First-principles data

## La5Pt2O12 in #12
r2SCAN meta-GGA results
K_0: 137 GPa

## In2Te2S in #9
r2SCAN+rVV10 results
K_0: 28 GPa